Computed values

Cs₂PbCoBr₆ [C2/m] by r2SCAN+U+rVV10 shifted to the HSE06 gap → direct absorption onset at α = 1 μm⁻¹ 4.01 eV, calculated onset–gap separation (E_onset − E_gap) 0.73 eV, direct absorption onset at α = 10 μm⁻¹ 4.60 eV, absorption coefficient at 589 nm from direct transitions 0.00 per μm, ideal solar conversion efficiency of a 0.5 micron thick PV cell without phonon-assisted absorption 0.4 %
Pd₇Pt₅ [Cm] by r²SCAN → formation enthalpy -0.02 eV per atom
MnFe3Co4 [P4/mmm] by r²SCAN → ε″ (interband, 3 eV) 19, ε″ (interband, 5 eV) 5.4
La₂Ni₄Ge₃P [P-4m2] by r²SCAN → Ge 4s PDOS per atom integrated over occupied states 1.4, band center ε_4s − EF of occupied Ge states -8.89 eV, Ge 4p PDOS per atom integrated over occupied states 3.0, band center ε_4p − EF of occupied Ge states -3.13 eV, P 3p PDOS per atom integrated over occupied states 3.6, band center ε_3p − EF of occupied P states -4.25 eV
LaPd₅Sn [P4/mmm] by r²SCAN → L* 78, CIELAB a* (+ red, − green) -1, CIE b* 0.00, CIELAB chroma C* 1
CuRhGeS₄ [Imma] by r2SCAN + SOC → bandgap (r2SCAN, SOC included) 0.66 eV
HfZrC2 [P4/mmm] by r²SCAN → 11 component of the elastic stiffness tensor in Voigt notation 479 GPa, 12 component of the elastic stiffness tensor in Voigt notation 125 GPa, 13 component of the elastic stiffness tensor in Voigt notation 109 GPa, 33 component of the elastic stiffness tensor in Voigt notation 498 GPa, 44 component of the elastic stiffness tensor in Voigt notation 177 GPa, 66 component of the elastic stiffness tensor in Voigt notation 193 GPa
Sc₈Rh [I4/mmm] by r²SCAN → intensity reflection coefficient at 450 nm 38 %, intensity reflection coefficient at 550 nm 47 %, intensity reflection coefficient at 633 nm 54 %, intensity reflection coefficient at 650 nm 55 %
MgPSe₂S [C2/m] by r2SCAN+rVV10 → in-plane conduction-band effective mass 0.47 m₀, conduction-band density-of-states effective mass 2.0 m₀, conduction band effective density of states Nc at 300 K 7.3e+19 cm^-3, gap to the next-higher conduction band 0.00 eV, effective mass of a hole (m*h) 0.97 m₀, in-plane hole mass 0.75 m₀
Pd₃AuO₆ [Cmmm] by r²SCAN → Pd 4d PDOS per atom integrated over occupied states 8.1, band center ε_4d − EF of occupied Pd states -3.74 eV, Au 5d PDOS per atom integrated over occupied states 9.1, band center ε_5d − EF of occupied Au states -3.76 eV, O 2p PDOS per atom integrated over occupied states 4.8, band center ε_2p − EF of occupied O states -4.67 eV
ordered Cs₀.₅Li₀.₅Cl [P4/nmm] by r2SCAN+rVV10 → K0 22 GPa
Pd₅AuP₂ [Immm] by r²SCAN → total DOS at the Fermi energy calculated with SOC 0.40 per eV per atom
KCaSbI6 [P312] by r2SCAN+rVV10 → electron effective mass m* 1.10 m₀
SrMgAgSi2 [I-4m2] by r²SCAN → Drude plasma frequency 4.31 eV, square root of the mean-square Fermi velocity 8.49 ×10⁵ m/s, bulk resistivity × electron mean free path 22.7 ×10⁻¹⁶ Ω m², smallest intraband plasma frequency 4.00 eV, maximum plasma frequency 4.45 eV, ρλ product along the best axis 22.3 ×10⁻¹⁶ Ω m²
K2Np2PuSe6 [C2/m] by r2SCAN+rVV10 → mean atoms-in-molecules (AIM) basin volume for K 22.3 Å^3, mean atoms-in-molecules (AIM) basin volume for Np 21.6 Å^3, mean atoms-in-molecules (AIM) basin volume for Pu 20.9 Å^3, mean atoms-in-molecules (AIM) basin volume for Se 39.2 Å^3
LaRhGa₁₁ [C2/m] by r²SCAN → resistivity–mean free path product along the worst axis 21.3 ×10⁻¹⁶ Ω m²